DFT results

formula & space group & system & functional & remark & result \\
\hline
an extra Rh atom in amorphous TeO2 & - & mean over cells' lowest sites & HSE06 on r2SCAN geometries & not checked against measurements; a learned potential made the glass & trap level E$_{t}$ − E$_{v}$ (3+/1+) 1.68 eV; trap level E$_{t}$ − E$_{v}$ (1+/1−) 2.22 eV \\
ordered Ga$_{0.5}$Al$_{0.5}$Sb & P-4m2, tetragonal & Fe interstitial, an ordered alloy & DD-RSH-CAM & a lower state may be missing; spin-orbit coupling matters here, and is left out; less sure for a partly filled d or f shell; this method missed its lab check & trap level E$_{t}$ − E$_{v}$ (2+/1+) 0.38 eV; trap depth E$_{c}$ − E$_{t}$ (2+/1+) 0.78 eV \\
amorphous HfAl$_{2}$O$_{5}$ with one added W atom & - & mean over cells' lowest sites & HSE06 on r2SCAN geometries & not checked against measurements; a learned potential made the glass & trap level E$_{t}$ − E$_{v}$ (5+/4+) 2.33 eV; trap level E$_{t}$ − E$_{v}$ (4+/3+) 3.38 eV; trap level E$_{t}$ − E$_{v}$ (3+/2+) 3.79 eV; trap level E$_{t}$ − E$_{v}$ (2+/0) 4.03 eV \\
ordered Mg$_{0.5}$Zn$_{0.5}$O & Pmc2$_{1}$, orthorhombic & P dopant on an O site, an ordered alloy, on the 2a site with 2 Mg + 2 Zn neighbours at a mean 1.98 Å & DD-RSH-CAM & an unsure finite-size correction; the host's gap may be too wide; this method missed its lab check & trap level E$_{t}$ − E$_{v}$ (7+/5+) 1.64 eV; trap depth E$_{c}$ − E$_{t}$ (7+/5+) 4.09 eV \\
ordered Hf$_{0.5}$Zr$_{0.5}$O$_{2}$ & P2$_{1}$, monoclinic & In dopant on a Zr site, an ordered alloy & DFT-HSE06 & the host's gap may be too narrow; not checked against measurements & trap level E$_{t}$ − E$_{v}$ (1+/1−) 0.92 eV \\
monoclinic zirconia & - & Sc–N complex (Sc$_{\mathrm{Zr}}$–N$_{\mathrm{O}}$), in its lowest form at each charge & DD-r2SCAN & the spin is unsure; not checked against measurements & trap level E$_{t}$ − E$_{v}$ (2+/1+) 1.98 eV; rate of change with pressure of E$_{T}$ − E$_{V}$ for the (+2/+1) level 10 meV/GPa; ∂(E$_{CBM}$ − ε(+2/+1))/∂P -8 meV/GPa \\
tetragonal SrTiO3 & I4/mcm & Hg on Ti's site, net spin 0 μB at charge 0 and 1 μB at charge -1, in a metastable form at charge 0 & DFT-HSE06 & one charge is never the lowest (negative U); depends on the cell's size; may include a distortion of the host itself & trap level E$_{t}$ − E$_{v}$ (0/1−) 1.00 eV; trap depth E$_{c}$ − E$_{t}$ (0/1−) 2.35 eV \\
tetragonal barium titanate & P4mm, tetragonal & C dopant on an O site, on the 2c site with 2 Ti neighbours at a mean 1.99 Å & DFT-HSE06 & the perfect host is probably unstable at 0 K; an unsure finite-size correction; the host's gap is unsure & trap level E$_{t}$ − E$_{v}$ (6+/4+) 2.54 eV; trap depth E$_{c}$ − E$_{t}$ (6+/4+) 0.81 eV \\